First-principles data

- a-In-Zn-O (cation ratio In:Zn = 1:1), In atom (bonded to 6 O at 2.13 to 2.28 Å), pristine structure from quench run 4: HSE06 on r2SCAN geometries (remark: such values missed their lab check, which had only other elements; a learned potential made the glass; the sign means little, as η is near 1) C_Q(¹¹⁵In) 94 MHz
- Si(001)-(2×1):H with one P atom in the nearest like top-layer position not directly bonded to the reaction site, which is itself not part of the H coverage, reaction SiH2Cl2(g) → SiH2Cl* + Cl* (dissociative adsorption) at the two atoms of one dimer (bare Si and bare Si), no H bonded to P, surface unit cell of 2.36 nm²: transition-state theory on r2SCAN+rVV10 (remark: this method missed its lab check on barriers) decadic logarithm of the rate per available site in 1/s, from the gas phase over the barrier, at 1 Torr and 400 °C 3.2, decadic logarithm of the rate per available site in 1/s, from the gas phase over the barrier, at 1 Torr and 600 °C 2.8, decadic logarithm of the rate per available site in 1/s, from the gas phase over the barrier, at 1 Torr and 800 °C 2.6, decadic logarithm of the rate per available site in 1/s, from the gas phase over the barrier, at 1 Torr and 1000 °C 2.5, log₁₀ of the first-order rate constant for reaction from the adsorbed state, in s⁻¹, at 400 °C 11.4, log₁₀ of the first-order rate constant for reaction from the adsorbed state, in s⁻¹, at 600 °C 11.5